Computed values

## BaMgC2O6 [R-3c], at 4 GPa
GGA-PBE results
hole mass (harmonic mean over directions): 2.923 m_e

## ordered BaZr0.5Ti0.5O3 [P4/mmm, no. 123]
r²SCAN results
remark: doubtful
hole mass (harmonic mean over directions): 1.360 m_e